GdCoO3 (Pnma): calculated and measured properties

### Density
| source | value | notes |
|---|---|---|
| expt. | 8.397 g/cm³ | perovskite, from unit-cell volume |
| DFT (PBE) | 8.17 g/cm³ | calculated |
| r2SCAN+U | 8.29 g/cm³ | calculated |
| DFT (r2SCAN) | 8.33 g/cm³ | calculated |